## Tl3Ce2VSe6 [C2/m]
r²SCAN+rVV10 results
plasma energy: 0.59 eV
Fermi-surface rms average of v_F: 0.51 ×10⁵ m/s
resistivity–mean free path product (ρλ): 135 ×10⁻¹⁶ Ω m²
ω_p,min: 0.08 eV
maximum plasma frequency: 0.99 eV
product of resistivity and electron mean free path along the most favourable axis: 51.5 ×10⁻¹⁶ Ω m²